## WTiS₃Se (P3m1), (0001)-plane biaxial strain: -0.75%
PBE+D3(BJ) results
strain normal to the (0001) plane: 0.262 %

## CoLiCs₂F₆ (R3̄m), (0001)-plane biaxial strain: -1%
DFT (PBEsol) results
strain normal to the (0001) plane: 0.613 %

## VSSe (P-6m2), -2% biaxial strain in the (0001) plane
PBE+D3(BJ) results
strain normal to the (0001) plane: 1.159 %

## ordered Si₀.₅Sn₀.₅ (R3m), (0001)-plane biaxial strain: -1.5%
DFT (PBEsol) results
strain normal to the (0001) plane: 0.809 %

## Zr3STe5 (P3m1), -3% biaxial strain in the (0001) plane
PBE+D3(BJ) results
strain normal to the (0001) plane: 1.706 %

## AlGa₂N₃ (P3m1), (0001)-plane biaxial strain: +0.75%
DFT (PBEsol) results
strain normal to the (0001) plane: -0.382 %

## Co6Cu (R-3m), +2% biaxial strain in the (0001) plane
DFT (PBEsol) results
strain normal to the (0001) plane: -1.109 %

## Se (P3121), +3% biaxial strain in the (0001) plane
PBE+D3(BJ) results
strain normal to the (0001) plane: -1.525 %

## ordered W₀.₅Mo₀.₅N (P3m1), (0001)-plane biaxial strain: +1%
DFT (LDA) results
strain normal to the (0001) plane: -0.571 %

## ordered Ta₀.₇₅Nb₀.₂₅C (R3̄m), (0001)-plane biaxial strain: -1.5%
DFT (LDA) results
strain normal to the (0001) plane: 1.177 %

## GaInO₃ (R3c), (0001)-plane biaxial strain: -1.5%
DFT (PBEsol) results
strain normal to the (0001) plane: 1.386 %

## ordered In₀.₁₂₅Ga₀.₈₇₅P (P3m1), (0001)-plane biaxial strain: +3%
DFT (LDA) results
strain normal to the (0001) plane: -1.115 %